Al substituting for Hf at the (011) twin boundary in monoclinic HfO2, substituting for Hf 3.3 Å from the boundary plane, charge -1, one solute atom per 1.13 nm²; r2SCAN (remark: not checked against measurements; no finite-size charge correction; the two grains differ in potential); E_seg relative to a substitutional site in bulk HfO2 (negative if bound) -0.62 eV